formula, symmetry, functional, shear modulus [GPa], Young's modulus E [GPa], Poisson's coefficient ν, density [g/cm3], modulus of hydrostatic compression [GPa], universal anisotropy index (5G_V/GR + KV/KR − 6)
hexagonal YHfCu2Ga2, P-6m2, DFT (r2SCAN), 66.5, 165, 0.24, 8.36, 105, 0.22
triclinic C10H6N4O5Zn, P-1, r2SCAN+rVV10, 16.1, 41.8, 0.30, 2.28, 22.4, 14